Simulation summary

LAK on r2SCAN geometries gives an H atom (neighbours Zn at 1.64 Å (which has 3 O), Zn at 1.78 Å (4 O); nearest O at 2.50 and 2.72 Å) at an O vacancy holding one H (charge 0; as H on metal; the missing O was bonded to 1 Ga and 2 Zn; nearest metals Ga at 1.8 Å, Zn at 1.9 Å, Zn at 2.1 Å, Zn at 2.8 Å and Zn at 3.8 Å) in amorphous InGaZnO4 of low density (5.24 g/cm³) (remark: not checked against measurements; a learned potential made the glass; it may ionize in a larger cell; this form is never the stable one in HSE06) a ¹H a_iso of 102 MHz, a principal ¹H hyperfine coupling constant of least magnitude of 96.0 MHz, a principal value of A(¹H) with the second-largest magnitude of 98.0 MHz and a ¹H HFCC (largest-magnitude principal component) of 113 MHz.
HSE06 on r2SCAN geometries gives an H atom (neighbours Zn at 1.80 Å (which has 3 O), Zn at 1.87 Å (4 O); nearest O at 2.13 and 2.31 Å) with the most spin in its sphere at an O vacancy holding two H (charge +1; as two H on metals; the missing O was bonded to 2 In and 2 Zn; nearest metals Zn at 2.0 Å, In at 2.0 Å, Zn at 2.2 Å, In at 2.9 Å and Ga at 3.0 Å) in amorphous In-Ga-Zn oxide (In:Ga:Zn = 1:1:4) (remark: a learned potential made the glass; the structure isn't a minimum in HSE06; this form is never the stable one in HSE06) a ¹H a_iso of 826 MHz, a principal ¹H hyperfine coupling constant of least magnitude of 822 MHz, a principal value of A(¹H) with the second-largest magnitude of 827 MHz and a ¹H HFCC (largest-magnitude principal component) of 829 MHz.